Calculated properties

Formula	Space group	Case	Theory	Remark	Surface formation energy [J/m²]
Ni2In-type GaPtMn(11-24) surface	-	-	r2SCAN	-	1.37
beta-TiBa2O4(011) surface	-	-	r2SCAN+rVV10	-	0.85
AlSc3C4(112) surface	Immm	-	PBEsol	-	1.61
SnTl2Sb(111) surface	P4mm	-	r2SCAN	-	0.31
KAg2TaSe4	Ama2	(010) surface	r2SCAN+rVV10	-	0.17
Ta3Ge(100) surface	I-4	-	r2SCAN	-	2.64
Sn4Ga8CdMg3N16(101) surface	I-4m2	-	r2SCAN	may be polar	2.16
SrBaLi2H6(110) surface	P4/mmm	-	r2SCAN	-	0.62
Co9YSi4(001) surface	I4/mcm	-	r2SCAN	-	2.38
ZnTi4Ge7(114) surface	I-4m2	-	LDA	-	1.59
BaMg17Zn18Se18S18	P3m1	(10-10) surface	r2SCAN	-	0.44
Ag2CdSnSeS3	Pc	(010) surface	r2SCAN	-	0.25
InZnAsSe(012) surface	I212121	-	r2SCAN	-	0.52
VFeAs2	Pbcn	(102) surface	r2SCAN	-	1.30
CsCl-type CaPd	Pm-3m	(110) surface	r2SCAN+rVV10	-	0.94
PbFeCo2(111) surface	Fm-3m	-	r2SCAN	-	0.71
ZrIrSn	P-62m	(30-32) surface	r2SCAN	-	1.49
TaNiSr2O6(110) surface	I4/m	-	r2SCAN	-	1.32
NbIr16Ca7O48(010) surface	C2/m	-	r2SCAN	-	0.79
BiTi5(100) surface	P21/m	-	r2SCAN+rVV10	-	1.34
Zr5GeSb3(11-22) surface	P63/mcm	-	r2SCAN	-	1.24
Al3Gd2(010) surface	Fdd2	-	r2SCAN	-	1.36
GaZr3C(011) surface	Cmcm	-	PBEsol	-	1.92
Ti4Sr3BaO12(101) surface	P4/mmm	-	r2SCAN	-	1.26